First-principles data

Calculations on NiCo2Si6 (No. 164) ((0001) plane strained biaxially by -1.5%) with GFN1-xTB (tight binding) yield a strain-induced change in total energy of 4.893 meV/atom and an avg. in-plane stress (+ = tension) of -3.769 GPa. With LDA (VWN), we obtain for a nanosheet of Bi2NiS2Te2 a net magnetic moment μ of 0.19 μB per atom. Calculations on SnCdO2 (No. 99) (P = 1.5 GPa) with HSE06@PBE yield a calculated electronic band gap of 0.87 eV. Calculations on Ru2Ni (P4/nmm) with optB86b-vdW yield a DOS within ~0.2 eV of E_F of 1.269 states/eV per atom. With DFT-PBE, we obtain for L12 Co3Nb ((001) plane strained biaxially by -3%) a DOS within ~0.2 eV of E_F of 1.052 states/eV per atom, a mean carrier speed at the Fermi energy of 2.532 10⁵ m/s, a strain-induced change in total energy of 28.20 meV/atom and an avg. in-plane stress (+ = tension) of -12.82 GPa. Calculations on SnCd3Se2Te2 (P4mm) (+3% biaxial strain in the (001) plane, other dimensions held) with rev-vdW-DF2 yield a ⟨d_NN⟩ of 2.881 angstrom, a shortest Se–X distance (X in the first shell) of 2.815 angstrom and a longest center-to-vertex distance in the Se coordination polyhedron of 3.079 angstrom. With SevenNet-l3i5+D3(BJ) (machine-learned potential), we obtain for InGaPSb (Pmm2) (+1.2% biaxial strain in the (100) plane) a min. optical phonon freq. at Γ (imag. as negative) of 72.96 cm^-1. With PBE+D3(BJ), we obtain for Ca2O (No. 166) (in the unit cell of Ca2N) a DOS within ~0.2 eV of E_F of 0.466 states/eV per atom, a mean carrier speed at the Fermi energy of 2.836 10⁵ m/s, a Drude plasma energy ħω_p averaged over directions of 2.185 eV, an in-plane Drude plasma frequency of 2.298 eV, an unscreened plasma frequency along c of 1.939 eV and a direction-averaged ρλ of 36.25 10⁻¹⁶ Ω m².